Within DFT-r2SCAN, Ca4Cu (Pm-3m) is found to have a n(Cu 3d) per atom summed over filled states of 9.9 and an EF-referenced center of mass of the occupied Cu 3d partial DOS of -3.34 eV.
Within DFT-r2SCAN, Heusler InPd2Er is found to have a n(In 5p) per atom summed over filled states of 2.3 and an EF-referenced center of mass of the occupied In 5p partial DOS of -2.78 eV.
MnBaGe2S6 (C2/c, #15) was studied in DFT-r2SCAN, where its n(Ge 4p) per atom summed over filled states equals 2.1, its n(S 3p) per atom summed over filled states equals 4.8 and its centroid of the occupied S 3p PDOS (E_VBM = 0) equals -2.65 eV.
Within r²SCAN+U, TlFe(AsO4)2 (I-4m2) is found to have a n(Tl 6s) per atom summed over filled states of 0.7, a centroid of the occupied Tl 6s PDOS (E_VBM = 0) of -5.64 eV, a n(Tl 6p) per atom summed over filled states of 0.7, a centroid of the occupied Tl 6p PDOS (E_VBM = 0) of -3.63 eV, a n(Fe 3d) per atom summed over filled states of 5.6 and a centroid of the occupied Fe 3d PDOS (E_VBM = 0) of -5.95 eV.
SrCo3Si7 (R-3c) was studied in DFT-r2SCAN, where its n(Co 3d) per atom summed over filled states equals 8.1, its EF-referenced center of mass of the occupied Co 3d partial DOS equals -1.82 eV, its n(Si 3p) per atom summed over filled states equals 2.8 and its EF-referenced center of mass of the occupied Si 3p partial DOS equals -4.27 eV.
As2Te (P-3m1, #164) was studied in r²SCAN+rVV10, where its n(As 4s) per atom summed over filled states equals 1.8, its EF-referenced center of mass of the occupied As 4s partial DOS equals -11.24 eV, its n(As 4p) per atom summed over filled states equals 3.1, its EF-referenced center of mass of the occupied As 4p partial DOS equals -4.27 eV, its n(Te 5s) per atom summed over filled states equals 1.9 and its EF-referenced center of mass of the occupied Te 5s partial DOS equals -11.76 eV.
Within DFT-r2SCAN, RuLa2Ba (R-3m, #166) is found to have a n(Ba 5p) per atom summed over filled states of 6.0, an EF-referenced center of mass of the occupied Ba 5p partial DOS of -14.65 eV, a n(La 5d) per atom summed over filled states of 2.1, an EF-referenced center of mass of the occupied La 5d partial DOS of -1.55 eV, a n(La 4f) per atom summed over filled states of 0.2 and an EF-referenced center of mass of the occupied La 4f partial DOS of -1.55 eV.
Within DFT-r2SCAN, Ca3Si2N2 (P21/m) is found to have a n(Si 3p) per atom summed over filled states of 2.8, an EF-referenced center of mass of the occupied Si 3p partial DOS of -2.99 eV, a n(N 2p) per atom summed over filled states of 4.7 and an EF-referenced center of mass of the occupied N 2p partial DOS of -3.37 eV.
Pt2S3 (R-3m) was studied in r²SCAN+rVV10, where its n(Pt 5d) per atom summed over filled states equals 8.4, its EF-referenced center of mass of the occupied Pt 5d partial DOS equals -4.18 eV, its n(S 3p) per atom summed over filled states equals 4.3 and its EF-referenced center of mass of the occupied S 3p partial DOS equals -4.19 eV.
Ga3MgEu (I-4m2, #119) was studied in DFT-r2SCAN, where its n(Ga 4p) per atom summed over filled states equals 2.4 and its EF-referenced center of mass of the occupied Ga 4p partial DOS equals -2.87 eV.
Within DFT-r2SCAN, La2Pd3PtAs4 (P-4m2) is found to have a n(Pt 5d) per atom summed over filled states of 9.0, an EF-referenced center of mass of the occupied Pt 5d partial DOS of -3.50 eV, a n(As 4s) per atom summed over filled states of 1.6, an EF-referenced center of mass of the occupied As 4s partial DOS of -11.60 eV, a n(As 4p) per atom summed over filled states of 3.5 and an EF-referenced center of mass of the occupied As 4p partial DOS of -4.01 eV.
Ga6RhCoBa2 (R-3m, #166) was studied in DFT-r2SCAN, where its n(Ba 5p) per atom summed over filled states equals 5.9, its EF-referenced center of mass of the occupied Ba 5p partial DOS equals -13.66 eV, its n(Co 3d) per atom summed over filled states equals 8.0, its EF-referenced center of mass of the occupied Co 3d partial DOS equals -2.02 eV, its n(Rh 4d) per atom summed over filled states equals 8.4 and its EF-referenced center of mass of the occupied Rh 4d partial DOS equals -2.58 eV.
Zr5ZnAl4 (P4/mmm) was studied in DFT-r2SCAN, where its n(Zr 4d) per atom summed over filled states equals 3.3, its EF-referenced center of mass of the occupied Zr 4d partial DOS equals -1.75 eV, its n(Zn 3d) per atom summed over filled states equals 9.9, its EF-referenced center of mass of the occupied Zn 3d partial DOS equals -7.24 eV, its n(Al 3p) per atom summed over filled states equals 2.2 and its EF-referenced center of mass of the occupied Al 3p partial DOS equals -2.68 eV.
GaCu18 (R-3, #148) was studied in DFT-r2SCAN, where its n(Cu 3d) per atom summed over filled states equals 9.8, its EF-referenced center of mass of the occupied Cu 3d partial DOS equals -3.10 eV, its n(Ga 4s) per atom summed over filled states equals 1.4, its EF-referenced center of mass of the occupied Ga 4s partial DOS equals -7.34 eV, its n(Ga 4p) per atom summed over filled states equals 3.0 and its EF-referenced center of mass of the occupied Ga 4p partial DOS equals -4.22 eV.
Within DFT-r2SCAN, In3Ba8 (Pm-3m, #221) is found to have a n(Ba 5p) per atom summed over filled states of 6.0, an EF-referenced center of mass of the occupied Ba 5p partial DOS of -14.67 eV, a n(In 5s) per atom summed over filled states of 1.7, an EF-referenced center of mass of the occupied In 5s partial DOS of -4.89 eV, a n(In 5p) per atom summed over filled states of 3.7 and an EF-referenced center of mass of the occupied In 5p partial DOS of -0.73 eV.
Within r²SCAN+rVV10, Bi4ZnBa4 (P4_2/nmc, #137) is found to have a n(Bi 6p) per atom summed over filled states of 4.6 and an EF-referenced center of mass of the occupied Bi 6p partial DOS of -0.94 eV.